DFT results

| formula | space group | case | functional | remark | result |
|---|---|---|---|---|---|
| Nb2SiP | P4mm | - | PBEsol | - | lowest optical-branch frequency at the BZ center (negative for an imaginary mode) 116.5 cm^-1; e-ph resistivity at room temperature (I ∥ ab) 20.97 micro-ohm cm; phonon-limited electrical resistivity ρc at room temperature 70.48 micro-ohm cm; electron-phonon coupling parameter 0.480; electron mean free path λ (300 K) 5.490 nm |
| rhombohedral SnMn3Nb2 | R-3m | cell parameters taken from Nb2Mn3Ge | HSE06 | - | magnetic moment 1.98 μ_B/atom |
| SrPb4SeS4 | Imm2 | - | r²SCAN | - | mean atomic volume 27.5 Å3/atom |
| trigonal Al3Ga2InN6 | P3m1 | - | r²SCAN | - | lowest optical-branch frequency at the BZ center (negative for an imaginary mode) 68.54 cm^-1; average ε∞ 5.066; long-wavelength index of refraction (isotropic average) 2.251 |
| Ba3Sr3As4P2 | P-62m | - | r²SCAN | - | ΔEf -1.27 eV atom⁻¹ |
| trigonal MoZrSe3Te | P3m1 | biaxially strained by -0.5% in the (0001) plane | rVV10 | without LO-TO splitting | highest phonon wavenumber at q = 0 (without LO–TO splitting) 308 cm^-1 |
| monoclinic SnGeSi2O8 | C2/m | - | r²SCAN | without LO-TO splitting | highest phonon wavenumber at q = 0 (without LO–TO splitting) 879 cm^-1 |
| Sc3GaO | P63/mmc | - | HSE06 | - | DOS within ~0.2 eV of EF 0.793 states/eV per atom |